First-principles data

formula & space group & case & method & remark & result \\
\hline
ordered AlAs0.25Sb0.75 & R3m & - & HSE06 & - & volume 27.7 Å^3/atom \\
HfNi6Ge & P-6m2 & - & PBEsol & - & room-temperature resistivity 28.4 micro-ohm cm \\
ordered HfSi1.5Ge0.5C2 & R3m & under 6 GPa & LAK & - & calculated bandgap 0.00 eV \\
ordered Sc3SiTe1.5Se0.5 & C2 & - & PBEsol & doubtful: it relaxed to a cell whose proportions differ from the given one's by over 8% & enthalpy of formation -1.16 eV/atom \\
ordered In0.25Al0.75Sb0.5P0.5 & P3m1 & +0.5% [1-100] uniaxial strain & PBEsol & doubtful: the gap is so narrow that the bands may be crossed or inverted & calculated minimum direct band gap 0.104 eV \\
Sr2Zn2O2SeTe & P3m1 & - & PBEsol & doubtful & total (electronic + ionic) dielectric constant 11.6 \\
ordered Mg0.5Zn0.5Se & Pmn2_1 & - & SCAN+rVV10 & - & calculated minimum direct band gap 2.003 eV \\
Gd5In & P4/mmm & - & PBEsol & - & D(E) averaged from about 0.2 eV below to about 0.2 eV above EF 1.652 states/eV per atom; spin polarization around the Fermi energy -35.69 %; G_VRH 22.45 GPa; Young's modulus (Voigt–Reuss–Hill average) 56.76 GPa; single-crystal elastic constant C11 68.15 GPa; single-crystal elastic constant C12 13.80 GPa \\